| Crystal | Symmetry | System | Method | Remark | Result | expt. |
|---|---|---|---|---|---|---|
| CaCu4Zn2 intermetallic | I4/mmm | (101) surface plane, 3.9 Å thin film | r2SCAN meta-GGA | doubtful: the k-mesh, or the interpolation on it, may be too coarse | density of states within about 0.2 eV of the Fermi energy 0.312 states/eV per atom | - |
| MoCo3Al2 | P4/mmm | (110) surface, 5.8 Å film | r2SCAN meta-GGA | - | density of states within about 0.2 eV of the Fermi energy 0.883 states/eV per atom | - |
| AgBrCl | P2_1/m | - | HSE12s+SOC | - | density of states within about 0.2 eV of the Fermi energy 0.619 states/eV per atom | - |
| GeSbTe3 | R3m | two-dimensional crystal, 1L | r2SCAN+rVV10 | doubtful | density of states within about 0.2 eV of the Fermi energy 0.425 states/eV per atom | - |
| Hf3Rh2CuGaAl2 | Amm2 | (010) surface plane, 6.2 Å thin film | r2SCAN meta-GGA | doubtful | density of states within about 0.2 eV of the Fermi energy 0.799 states/eV per atom | - |
| Ca4Sb2N | - | slab cut parallel to the (100) plane, thickness ≈ 10 Å, indices referred to the ordered cell | r2SCAN meta-GGA | - | density of states within about 0.2 eV of the Fermi energy 0.912 states/eV per atom | - |
| Nb4B2SnAs | P-6m2 | (11-20) surface plane, 8.3 Å thin film | r2SCAN+SOC | - | density of states within about 0.2 eV of the Fermi energy 0.526 states/eV per atom | - |
| zirconium tantalum carbide ZrTa2C | Cmmm | (100) surface plane, 9.6 Å thin film | PBEsol+SOC | - | density of states within about 0.2 eV of the Fermi energy 0.778 states/eV per atom | - |
| Mg4Rh5Zn intermetallic | P4/mmm | (110) surface plane, 6.5 Å thin film | HSE06 hybrid DFT | doubtful | density of states within about 0.2 eV of the Fermi energy 0.616 states/eV per atom | - |
| LaRhPdIn2 intermetallic | P4/nmm | (100) surface plane, 9.1 Å thin film | BLYP | - | density of states within about 0.2 eV of the Fermi energy 0.630 states/eV per atom | - |
| MoGeSi | P4/nmm | - | r2SCAN meta-GGA | - | density of states within about 0.2 eV of the Fermi energy 0.120 states/eV per atom | - |
| AgCuNiSn intermetallic | Ama2 | (010) surface plane, 8.9 Å thin film | WC | doubtful | density of states within about 0.2 eV of the Fermi energy 0.524 states/eV per atom | - |
| Sc5GeS4 | I4/m | (001) surface plane, 10.4 Å thin film | optB86b-vdW | - | density of states within about 0.2 eV of the Fermi energy 0.417 states/eV per atom | - |
| Pt7Ag4 | C2/m | (100) surface, 8.9 Å film | HISS | - | density of states within about 0.2 eV of the Fermi energy 0.570 states/eV per atom | - |
| FePdNi4 intermetallic | C2/m | (110) surface plane, 12.8 Å thin film | HSE06 hybrid DFT | - | density of states within about 0.2 eV of the Fermi energy 0.274 states/eV per atom; spin polarization P close to the Fermi level -27.08 %; largest single-site spin moment (m_max) 3.501 μB | - |
| PtAu4 intermetallic | I4/m | (101) surface plane, 10.3 Å thin film | r2SCAN+SOC | - | density of states within about 0.2 eV of the Fermi energy 0.345 states/eV per atom | - |
| sodium lithium cobalt hydride Na2LiCoH6 | - | slab cut parallel to the (110) plane, ca. 7 Å thick, outermost hydrogen exchanged for chlorine | GGA-PBEsol | doubtful: the cell's symmetry or starting geometry may have kept it from a lower structure | density of states within about 0.2 eV of the Fermi energy 0.261 states/eV per atom | - |
| molybdenum cobalt boride Mo2CoB2 | Immm | (100) surface plane, 9.4 Å thin film | HSE06 hybrid DFT | - | density of states within about 0.2 eV of the Fermi energy 0.341 states/eV per atom | - |
| HfTa2Mn3 | - | (110) film, about 9 Å thick, with Co for the outermost Mn | r2SCAN meta-GGA | - | density of states within about 0.2 eV of the Fermi energy 0.472 states/eV per atom | - |
| ScHfIr2 intermetallic | I4/mmm | (100) surface plane, 8.8 Å thin film | HSE06 hybrid DFT | doubtful | density of states within about 0.2 eV of the Fermi energy 0.490 states/eV per atom | - |
| dysprosium rhodium silicide DyRh2Si2 | I4/mmm | - | MGGAC | - | density of states within about 0.2 eV of the Fermi energy 0.605 states/eV per atom; spin polarization P close to the Fermi level -34.62 %; largest single-site spin moment (m_max) 4.691 μB | ordered moment = 9.9 μB (for Dy, neutron diffraction) |
| Ag4Al intermetallic | I4/m | (100) surface plane, 9.5 Å thin film | TASK | doubtful | density of states within about 0.2 eV of the Fermi energy 0.288 states/eV per atom | - |
| yttrium cobalt germanide YCo2Ge2 | P4/nmm | - | SG4 | - | density of states within about 0.2 eV of the Fermi energy 0.771 states/eV per atom | - |
| Nb2O2F3 | C2/c | (001) surface plane, 8.1 Å thin film | GGA-PBEsol | - | density of states within about 0.2 eV of the Fermi energy 0.388 states/eV per atom | - |